H-loss channel forming SiHFI⁻ in DEA to gaseous SiH₂FI; ωB97M-V//ωB97X-D3(BJ) (remark: not checked against measurements); Eth (thermochemical, 0 K) 1.41 eV
B GB diffusion in bcc Mo (along the Σ3(112)[11̄0] STGB); RPBE (remark: the same calculation in r2SCAN missed its lab check); diffusion barrier of interstitial B along [11̄0] 1.79 eV; diffusion barrier of interstitial B along [111̄] 1.79 eV